{"compound": "wurtzite zinc oxide", "space_group": "P6_3mc", "system": "Mn_Zn, spin state with total moment 4 μB for defect charge +1 and 5 μB for defect charge 0", "method": "HSE06 + one-dimensional multiphonon theory", "remark": "the carrier changes its orbital on the way; from an extrapolated curve; other routes probably dominate; such values missed their lab check badly, and real capture can be far faster", "direct multiphonon capture cross-section at 300 K (electron capture at charge +1) [cm²]": 1.1e-16, "direct multiphonon capture cross-section at 150 K (electron capture at charge +1) [cm²]": 2.2e-16, "direct multiphonon capture cross-section at 450 K (electron capture at charge +1) [cm²]": 6.8e-17, "direct multiphonon capture coefficient at 300 K (electron capture at charge +1) [cm³/s]": 2.6e-09, "activation energy of the capture cross-section near 300 K (electron capture at charge +1) [eV]": -0.03}
{"compound": "α-alumina", "space_group": "R-3c", "system": "Sb_Al, spin state with total moment 0 μB for defect charge 0 and 1 μB for defect charge -1", "method": "HSE06 + one-dimensional multiphonon theory", "remark": "from an extrapolated curve; such values missed their lab check badly, and real capture can be far faster", "direct multiphonon capture cross-section at 300 K (electron capture at charge 0) [cm²]": 3.7e-16, "direct multiphonon capture cross-section at 150 K (electron capture at charge 0) [cm²]": 3.6e-16, "direct multiphonon capture cross-section at 450 K (electron capture at charge 0) [cm²]": 3.8e-16, "direct multiphonon capture coefficient at 300 K (electron capture at charge 0) [cm³/s]": 7.1e-09, "activation energy of the capture cross-section near 300 K (electron capture at charge 0) [eV]": 0.00}
{"compound": "monoclinic InGaZnO4 (IGZO)", "space_group": "P2/m", "system": "V_O-Sn_Ga pair, cation-ordered model, O sublattice site surrounded by 2 Ga + 2 Zn at 1.99 Å on average, spin moment 0 μB at charge +3 and 1 μB at charge +2, higher-energy local minimum at charge +3", "method": "DD-r2SCAN + one-dimensional multiphonon theory with HSE06 coupling", "remark": "one charge is never the lowest (negative U); the pair isn't bound at some charges; other routes probably dominate; the repulsion is overstated; such values missed their lab check badly, and real capture can be far faster", "direct multiphonon capture cross-section at 300 K (hole capture at charge +2) [cm²]": 5e-23}
{"compound": "β-silicon nitride", "space_group": "P6_3/m", "system": "B_Si, spin state with total moment 1 μB for defect charge 0 and 0 μB for defect charge -1", "method": "HSE06 + one-dimensional multiphonon theory", "remark": "from an extrapolated curve; near or past the s-wave limit, so it only shows fast capture; such values missed their lab check badly, and real capture can be far faster", "direct multiphonon capture cross-section at 300 K (hole capture at charge -1) [cm²]": 3.3e-13, "direct multiphonon capture cross-section at 150 K (hole capture at charge -1) [cm²]": 6.8e-13, "direct multiphonon capture cross-section at 450 K (hole capture at charge -1) [cm²]": 2.2e-13, "direct multiphonon capture coefficient at 300 K (hole capture at charge -1) [cm³/s]": 3.9e-06, "activation energy of the capture cross-section near 300 K (hole capture at charge -1) [eV]": -0.03}
{"compound": "bixbyite indium oxide", "system": "Li_In, 6-fold O-coordinated In site, mean distance 2.19 Å, total magnetic moment 1 μB for q = +1 and 0 μB for q = 0", "method": "HSE06 + one-dimensional multiphonon theory", "remark": "the same atoms are lower as another defect; the carrier changes its orbital on the way; the host also self-traps holes; from an extrapolated curve; near or past the s-wave limit, so it only shows fast capture; depends on where the coupling is taken; such values missed their lab check badly, and real capture can be far faster", "direct multiphonon capture cross-section at 300 K (hole capture at charge 0) [cm²]": 3.4e-15, "direct multiphonon capture cross-section at 150 K (hole capture at charge 0) [cm²]": 3.3e-15, "direct multiphonon capture cross-section at 450 K (hole capture at charge 0) [cm²]": 3.4e-15, "direct multiphonon capture coefficient at 300 K (hole capture at charge 0) [cm³/s]": 1.8e-08, "activation energy of the capture cross-section near 300 K (hole capture at charge 0) [eV]": 0.00}
{"compound": "zincblende Si0.5Ge0.5", "system": "Mn_i, ordered compound, not a random alloy, M_tot(q = +2) = 5 μB, M_tot(q = +1) = 4 μB", "method": "HISS + one-dimensional multiphonon theory with HSE06 coupling", "remark": "the carrier changes its orbital on the way; other routes probably dominate; such values missed their lab check badly, and real capture can be far faster", "direct multiphonon capture cross-section at 300 K (hole capture at charge +1) [cm²]": 3.7e-20}
{"compound": "baddeleyite-type hafnium oxide", "system": "V_O, 4-coordinate O site, mean O–Hf bond length 2.20 Å, spin-only moments 1 μB (charge +1) and 0 μB (charge 0), charge +1 in a higher-lying local minimum", "method": "HSE06 + one-dimensional multiphonon theory", "remark": "other routes probably dominate; such values missed their lab check badly, and real capture can be far faster", "direct multiphonon capture cross-section at 300 K (electron capture at charge +1) [cm²]": 6.5e-17, "direct multiphonon capture cross-section at 150 K (electron capture at charge +1) [cm²]": 2.7e-17, "direct multiphonon capture cross-section at 450 K (electron capture at charge +1) [cm²]": 1.7e-16, "direct multiphonon capture coefficient at 300 K (electron capture at charge +1) [cm³/s]": 6.1e-10, "activation energy of the capture cross-section near 300 K (electron capture at charge +1) [eV]": 0.05}
{"compound": "hexagonal lanthanum oxide", "system": "V_La, spin state with total moment 1 μB for defect charge -2 and 0 μB for defect charge -3", "method": "HISS + one-dimensional multiphonon theory with HSE06 coupling", "remark": "one charge is never the lowest (negative U); the host also self-traps holes; from an extrapolated curve; near or past the s-wave limit, so it only shows fast capture; such values missed their lab check badly, and real capture can be far faster", "direct multiphonon capture cross-section at 300 K (hole capture at charge -3) [cm²]": 1.4e-13}
{"compound": "HfZrO4", "space_group": "Pc", "system": "Mn on Hf's site, net spin 2 μB at charge +1 and 3 μB at charge 0", "method": "DD-r2SCAN + one-dimensional multiphonon theory with HSE06 coupling", "remark": "the spin is unsure; may be a broken-symmetry spin state; the host also self-traps holes; from an extrapolated curve; such values missed their lab check badly, and real capture can be far faster", "direct multiphonon capture cross-section at 300 K (hole capture at charge 0) [cm²]": 1.2e-14}
{"compound": "zincblende gallium arsenide", "system": "Hf_Ga, spin state with total moment 0 μB for defect charge +1 and 1 μB for defect charge 0", "method": "HISS + one-dimensional multiphonon theory with HSE06 coupling", "remark": "other routes probably dominate; such values missed their lab check badly, and real capture can be far faster", "direct multiphonon capture cross-section at 300 K (electron capture at charge +1) [cm²]": 2.7e-21}
{"compound": "wurtzite gallium nitride", "system": "H_i, spin state with total moment 1 μB for defect charge 0 and 0 μB for defect charge -1", "method": "HSE06 + one-dimensional multiphonon theory", "remark": "one charge is never the lowest (negative U); such values missed their lab check badly, and real capture can be far faster", "direct multiphonon capture cross-section at 300 K (electron capture at charge 0) [cm²]": 5.5e-14, "direct multiphonon capture cross-section at 150 K (electron capture at charge 0) [cm²]": 8.3e-14, "direct multiphonon capture cross-section at 450 K (electron capture at charge 0) [cm²]": 4.1e-14, "direct multiphonon capture coefficient at 300 K (electron capture at charge 0) [cm³/s]": 1.4e-06, "activation energy of the capture cross-section near 300 K (electron capture at charge 0) [eV]": -0.02}
{"compound": "beta-Ga2O3", "space_group": "C2/m", "system": "As on O's site, on the O site with 3 Ga neighbours at a mean 1.87 Å, net spin 0 μB at charge +1 and 1 μB at charge 0, in a metastable form at charge 0", "method": "HSE06 + one-dimensional multiphonon theory", "remark": "one charge is never the lowest (negative U); from an extrapolated curve; other routes probably dominate; such values missed their lab check badly, and real capture can be far faster", "direct multiphonon capture cross-section at 300 K (electron capture at charge +1) [cm²]": 3.1e-19, "direct multiphonon capture cross-section at 150 K (electron capture at charge +1) [cm²]": 7.2e-21, "direct multiphonon capture cross-section at 450 K (electron capture at charge +1) [cm²]": 2.1e-18, "direct multiphonon capture coefficient at 300 K (electron capture at charge +1) [cm³/s]": 7e-12, "activation energy of the capture cross-section near 300 K (electron capture at charge +1) [eV]": 0.14}
{"compound": "diamond-cubic Ge", "space_group": "Fd-3m", "system": "Ag on Ge's site, net spin 0 μB at charge +1 and 1 μB at charge 0", "method": "HSE06 + one-dimensional multiphonon theory", "remark": "the spin is unsure; the carrier changes its orbital on the way; from an extrapolated curve; such values missed their lab check badly, and real capture can be far faster", "direct multiphonon capture cross-section at 300 K (hole capture at charge 0) [cm²]": 5.6e-14, "direct multiphonon capture cross-section at 150 K (hole capture at charge 0) [cm²]": 7.8e-14, "direct multiphonon capture cross-section at 450 K (hole capture at charge 0) [cm²]": 4.3e-14, "direct multiphonon capture coefficient at 300 K (hole capture at charge 0) [cm³/s]": 1.1e-06, "activation energy of the capture cross-section near 300 K (hole capture at charge 0) [eV]": -0.02}
{"compound": "4H-silicon carbide", "system": "V_C-Ti_Si pair, on a hexagonal C lattice site and a quasi-cubic Si lattice site, total spin moment 1 μB in the +1 charge state and 0 μB in the 0 charge state", "method": "HISS + one-dimensional multiphonon theory with HSE06 coupling", "remark": "the spin is unsure; a lower electronic state was found; such values missed their lab check badly, and real capture can be far faster", "direct multiphonon capture cross-section at 300 K (hole capture at charge 0) [cm²]": 3.1e-21}
{"compound": "monoclinic zirconia", "space_group": "P2_1/c", "system": "Li_Zr, spin state with total moment 1 μB for defect charge -2 and 0 μB for defect charge -3", "method": "HSE06 + one-dimensional multiphonon theory", "remark": "one charge is never the lowest (negative U); the host also self-traps holes; from an extrapolated curve; near or past the s-wave limit, so it only shows fast capture; such values missed their lab check badly, and real capture can be far faster", "direct multiphonon capture cross-section at 300 K (hole capture at charge -3) [cm²]": 2.9e-12, "direct multiphonon capture cross-section at 150 K (hole capture at charge -3) [cm²]": 6.2e-12, "direct multiphonon capture cross-section at 450 K (hole capture at charge -3) [cm²]": 1.7e-12, "direct multiphonon capture coefficient at 300 K (hole capture at charge -3) [cm³/s]": 1.8e-05, "activation energy of the capture cross-section near 300 K (hole capture at charge -3) [eV]": -0.03}
{"compound": "diamond cubic silicon", "system": "F_i-Au_Si pair, spin state with total moment 1 μB for defect charge +1 and 2 μB for defect charge 0", "method": "DD-r2SCAN + one-dimensional multiphonon theory with HSE06 coupling", "remark": "it has rearranged away from the named sites; the spin is unsure; from an extrapolated curve; other routes probably dominate; such values missed their lab check badly, and real capture can be far faster", "direct multiphonon capture cross-section at 300 K (hole capture at charge 0) [cm²]": 2.8e-16}
{"compound": "α-quartz silica", "space_group": "P3_221", "system": "V_O-Sn_Si pair, spin state with total moment 1 μB for defect charge -1 and 0 μB for defect charge -2", "method": "HSE06 + one-dimensional multiphonon theory", "remark": "the same atoms are lower as another defect; the repulsion is overstated; such values missed their lab check badly, and real capture can be far faster", "direct multiphonon capture cross-section at 300 K (electron capture at charge -1) [cm²]": 9.5e-21, "direct multiphonon capture cross-section at 150 K (electron capture at charge -1) [cm²]": 2.2e-22, "direct multiphonon capture cross-section at 450 K (electron capture at charge -1) [cm²]": 5.5e-20, "direct multiphonon capture coefficient at 300 K (electron capture at charge -1) [cm³/s]": 1.6e-13, "activation energy of the capture cross-section near 300 K (electron capture at charge -1) [eV]": 0.12}